DFT (r2SCAN) predicts that Co4Ni2Rh3 [C2/m] has a mean Bader basin volume (Co) of 10.6 Å³, a mean Bader basin volume (Ni) of 10.8 Å³ and a mean Bader basin volume (Rh) of 14.5 Å³.
r2SCAN+U predicts that Mn5O8 [C2/m] has a mean Bader basin volume (Mn) of 8.3 Å³ and a mean Bader basin volume (O) of 14.0 Å³.
DFT (r2SCAN) gives CuInGa [Pmmm] a mean Bader basin volume (Cu) of 14.1 Å³, a mean Bader basin volume (In) of 21.6 Å³ and a mean Bader basin volume (Ga) of 18.0 Å³.
r2SCAN+rVV10 gives Li4Sc3NpTe8 [R-3m] a mean Bader basin volume (Li) of 4.2 Å³, a mean Bader basin volume (Sc) of 12.0 Å³, a mean Bader basin volume (Np) of 22.6 Å³ and a mean Bader basin volume (Te) of 44.2 Å³.